First-principles data

With PBEsol, we obtain for the (001) surface of FeZn2 (I41/amd) (10.9 Å film) an average nearest-neighbor distance of 2.534 angstrom, a film thickness t from the outermost nuclear positions of 9.437 angstrom and a minimum interatomic distance of 2.487 angstrom. Calculations on the (001) surface of Al (P4132) (8.7 Å film) with r2SCAN yield an average nearest-neighbor distance of 2.688 angstrom, a film thickness t from the outermost nuclear positions of 7.826 angstrom and a minimum interatomic distance of 2.592 angstrom. Calculations on the (110) surface of AlPd₂Y₃ (No. 123) (7.3 Å thin film) with r2SCAN yield an average nearest-neighbor distance of 2.954 angstrom, a film thickness t from the outermost nuclear positions of 5.092 angstrom and a minimum interatomic distance of 2.801 angstrom. Calculations on the (112̄0) surface of CuBaTeO₆ (No. 149) (10.3 Å thin film) with r2SCAN yield an average nearest-neighbor distance of 1.934 angstrom, a film thickness t from the outermost nuclear positions of 9.980 angstrom and a minimum interatomic distance of 1.742 angstrom.